Simulation summary

compound  space group  method  result
La3Pt2Ga3  Cmcm  r²SCAN  worst-axis ρ0λ 35.3 ×10⁻¹⁶ Ω m²
Ra4LuMn3O12  R-3m  r²SCAN+U  worst-axis ρ0λ 94.2 ×10⁻¹⁶ Ω m²; charge-current spin polarization Pj 98 %
Hf5Ru4In  P4/mmm  r²SCAN  worst-axis ρ0λ 28.8 ×10⁻¹⁶ Ω m²
Fe2Pd8Al  C2/m  r²SCAN  worst-axis ρ0λ 16.4 ×10⁻¹⁶ Ω m²; charge-current spin polarization Pj 57 %